Calculated properties

Calculations on the reaction AlH(CH3)I* → AlH(CH3)* + I* on Al-terminated Al3Ti(110) with optB88-vdW//rev-vdW-DF2 (remark: the same calculation in rev-vdW-DF2 missed its lab check; the top lies below the separated reactants or products) yield an activation energy from the adsorbed reactant of 0.07 eV and an energy of the activated complex relative to the reactant in the gas phase of -1.82 eV.
With DFT (LDA), we obtain for LaLuO3 perovskite (single-domain P21/m film, (001) orientation, biaxial strain of +2%, a ≤ b in pseudocubic notation, fixed cell at 0 K) (remark: not checked against measurements) a relative permittivity normal to the film between −1 and +1 MV/cm of 24.9, a P_ind normal to the film (E = 1 MV/cm) of 2.12 μC/cm2 and an out-of-plane energy storage density at 1 MV/cm of 1.06 J/cm³.
With PBE0-D3(BJ), we obtain for the gas-phase reaction Sn(tBu)(NMe2)3 → SnH(tBu)(NMe2)2 + MeN=CH2 (remark: not checked against measurements) a ΔH^‡(298 K), single step of 225.1 kJ mol⁻¹ and an entropy of activation at 298 K and 1 bar (one step) of -10 J/(mol K).
Calculations on an O atom (bonded to 1 In, 1 Ga and 2 Zn at 1.84 to 2.20 Å) in amorphous InGaZnO4 (cooled at 3 K/ps) (defect-free, quenched sample 5) with LAK on r2SCAN geometries (remark: such values missed their lab check; a learned potential made the glass) yield a ¹⁷O quadrupolar coupling constant C_Q of -1.99 MHz.
With DFT-r2SCAN, we obtain for Tl-doped SiGe (F-43m, 6.25% of Si sites substituted, 1.5×10²¹ cm⁻³) (chemically ordered alloy, periodic neutral impurities, r2SCAN lattice of the undoped host, spin-orbit coupling neglected) (remark: the same calculation in HSE06 missed its lab check; the mass is rough, as the band is strongly mixed) a hole optical effective mass of 0.358 m₀ and an intraband plasma frequency of 2.38 eV.
With r2SCAN+rVV10, we obtain for a substitutional As impurity at the Se site (As_Se) in triclinic Ge4Se3S (space group P-1, no. 2) (atomically ordered alloy, substitution at the 2i Wyckoff site, 3 neighbouring Ge atoms, average site–Ge distance 2.57 Å) a number of singly occupied orbitals in the 0 charge state of 1, a number of singly occupied orbitals in the -1 charge state of 0.0 and a μ_As in the PAW sphere at defect charge state q = 0 of 0.09 μ_B.
With DFT-HSE06, we obtain for polar Pca2₁ Hf0.5Zr0.5O2 with cation-site fractions of 6.25% Al and 6.25% Ta (zero stress, one Hf14Zr14Al2Ta2O64 special quasirandom structure (SQS)) an average clamped static dielectric constant of 24.1, an ε_11^S (static, a = long axis) of 19.6, a static dielectric tensor component ε_22 at constant strain of 26.3 and a static dielectric tensor component ε_33 at fixed strain, with 3 along the polar axis c of 26.3.
Calculations on an O atom (bonded to 1 In and 2 Ga; 2.67 Å from the defect) at an O vacancy holding one H (charge -1; as H on metal; the missing O was bonded to 1 In and 2 Ga; nearest metals Ga at 1.9 Å, Ga at 2.1 Å, In at 2.2 Å, In at 3.5 Å and Ga at 3.7 Å) in amorphous oxide of In and Ga in the atomic ratio 1:1 with DFT-r2SCAN (remark: such values missed their lab check; a learned potential made the glass; metals trap two of the electrons, and in HSE06 such forms are almost never as stable as charge +1) yield a ¹⁷O quadrupolar coupling constant C_Q of 4.42 MHz and an electric field gradient asymmetry parameter of 0.37.
Calculations on a substitutional Co impurity at the Ni site (Co_Ni) in B2 NiAl (space group Pm-3m, no. 221) with DFT-PBEsol (remark: not checked against measurements) yield an elastic dipole P, with P_ij = P δ_ij (positive for expansion of the host) of -0.9 eV.
With rev-vdW-DF2 on r2SCAN+rVV10 geometries, we obtain for the reaction Si-O + CH3OH → Si-OCH3 + H-O of one molecule with one Si-O bond in OSG network (SiCOH) of composition Si27C18O45H54 with 1.5 silicon atoms per CH3 group (lowest of all such bonds tested) (remark: the same calculation in r2SCAN+rVV10 missed its lab check on reaction energies; the glass is a bond-switching model) a reaction energy ΔE referenced to the isolated molecule and the bare glass, negative if favorable of -0.48 eV.
With DFT-r2SCAN, we obtain for wurtzite GaN with Ca on 4.17% of the cation sites and Si on 4.17% of the cation sites (stress-free, one quasi-random Ga44Ca2Si2N48 cell) (remark: not checked against measurements) a lattice parameter a of 3.196 Å and a c-axis lattice constant of 5.198 Å.
Calculations on a Ga atom (bonded to 3 C, and to O of the surface) of intact adsorbed GaEt3 on hydroxylated α-Al2O3(0001), with 15.3 bridging OH per nm² (coverage 0.73 per nm²) with PBEsol ΔSCF on r2SCAN+rVV10 geometries (remark: its lab check passed, but had no case like this; its calibration, in a metal, may not carry over) yield a Ga 2p3/2 binding energy (referenced to the vacuum level of the adsorbate-free surface, calibrated to one measured line) of 1120.56 eV.
With DFT (LDA), we obtain for Al0.67Sc0.33N (wurtzite), Y content 16.7% of cation sites ((0001) film, in-plane biaxial strain +3%, a single quasi-random Al24Sc16Y8N48 configuration) (remark: the same calculation in r2SCAN+rVV10 missed its lab check) an ε_∞,⊥ of 6.01 and an electronic dielectric constant along [0001] of 6.57.
Calculations on CH3C(CH3)C(CH3)CH3 adsorbed on Ru/Si-terminated CsCl-type RuSi(110) with r2SCAN+rVV10//rev-vdW-DF2 (remark: the same calculation in rev-vdW-DF2 missed its lab check) yield an adsorption energy E_ads (negative = bound) of -0.89 eV and a formation energy relative to CH4(g) and H2(g) of 4.16 eV.
Calculations on initially bare TiN(111), ending in Ti, after replacing 3.2 N per nm² by 3 Cl each (0.93 nm² cell) with RPBE//r2SCAN+rVV10 (remark: its electronic state is in doubt; r2SCAN+rVV10's magnetism here may be an artefact) yield a Φ of 3.96 eV and a work function change relative to the unmodified surface of -0.39 eV.
Calculations on the etch step CH3F(g) → CH3 (on 1 Ge) + F (on 1 Ge) (CH3F breaking its C-F bond) on bare Ge(100) slab with p(2×2) buckled dimer rows (1.28 nm² supercell) with transition-state theory on HSE06-D3(BJ)//r2SCAN+rVV10 (remark: not checked against measurements) yield a log10(rate/s⁻¹) per free site, from the gas at 1 Torr and 25 °C of -3.9, a log10(rate/s⁻¹) per free site, from the gas at 1 Torr and 250 °C of -1.4, a log10(rate/s⁻¹) per free site, from the gas at 1 Torr and 600 °C of 0.2, a base-10 logarithm of the forward rate constant in s⁻¹ at 25 °C, with the adsorbed state as the initial state of 1.3, a base-10 logarithm of the forward rate constant in s⁻¹ at 250 °C, with the adsorbed state as the initial state of 5.8 and a base-10 logarithm of the forward rate constant in s⁻¹ at 600 °C, with the adsorbed state as the initial state of 8.4.